Formula	Symmetry	System	Theory	Result
V3Co	Pm-3n	-1% biaxial strain in the (110) plane	r2SCAN	DOS within ~0.2 eV of EF 0.642 states/eV per atom; strain energy Es 3.190 meV/atom; average of the two in-plane principal stresses (tension taken as positive) -4.259 GPa
C11b NbSi2	I4/mmm	-	r2SCAN+SOC	DOS within ~0.2 eV of EF 0.286 states/eV per atom; average Fermi velocity 7.340 10⁵ m/s